DFT results

crystal  space group  theory  magnetic moment per atom [μB/atom]
tetragonal rutile SnO2  -  hybrid DFT (HSE06)  0.00
YWN2  Pnma  DFT (r2SCAN)  0.00